Simulation summary

| Compound | Space group | Case | Method | Remark | E<sub>surf</sub> [J m⁻²] |
|---|---|---|---|---|---|
| Ca2NiPd2 | Immm | (013) surface, no spin | r²SCAN | - | 1.05 |
| cubic germanium monotelluride (210) | - | - | r²SCAN | perhaps lowered by a distortion | 0.23 |
| Ca2Zn3Al6 | P-62m | (10-11) surface | r²SCAN | - | 1.11 |
| orthorhombic molybdenum digermanide (001) | - | - | r²SCAN | - | 1.70 |
| germanium(IV) selenide (GeSe<sub>2</sub>) | #43 | (111) facet | r²SCAN | perhaps lowered by a distortion | 0.19 |
| Sr<sub>2</sub>CaLa<sub>2</sub>Zr<sub>3</sub>O<sub>12</sub> (1-10) | #1 | - | r²SCAN | - | 1.26 |
| La<sub>2</sub>ZnSb<sub>4</sub> (112) | #115 | - | r²SCAN | - | 0.69 |
| MoBe<sub>3</sub> (0001) | #166 | - | r²SCAN | - | 2.55 |
| LaZnGa<sub>3</sub> (110) | #107 | - | r²SCAN | - | 0.99 |
| trifluoromethyl iodide (CIF<sub>3</sub>) | #64 | (110) facet | r2SCAN+rVV10 | - | 0.09 |
| Ti2Pd2Au | Cmcm | (100) surface | r²SCAN | - | 2.01 |
| LaBiO<sub>4</sub> (22-1) | #15 | - | r²SCAN | - | 0.82 |